WC gives orthorhombic B₄P₂AsSb (space group Amm2) a harmonic average of the effective mass of holes over crystal directions of 0.256 m_0.
r2SCAN predicts that Mo5WCo2 (space group P-4m2) has a calculated bandgap of 0.00 eV.
HSE06 predicts that rhombohedral Sn₂AsTe (space group R-3m) has a mean atomic volume of 27.2 Å³/atom.
PBEsol gives orthorhombic InGa₂Ge (space group Pmmm) (remark: without LO-TO splitting) a maximum zone-center phonon frequency (no LO-TO splitting) of 158 cm-1.